Calculated properties

The etch step (*O)2(*S)SiF + HF(g) + NH3(g) → (*O)2SiF2 + *SH + NH3(g) (HF breaking the Si-S back bond, with NH3 as the proton's relay; S in place of one of the site's O neighbours) on hydroxylated α-cristobalite SiO2(101) (4.9 OH/nm², single silanols) (1.63 nm² slab model) was studied in rev-vdW-DF2//r2SCAN+rVV10 (remark: not checked against measurements; a proton is already shared or passed in the adsorbed state), where its co-adsorption energy of the two reactant molecules (negative if bound) equals -1.67 eV.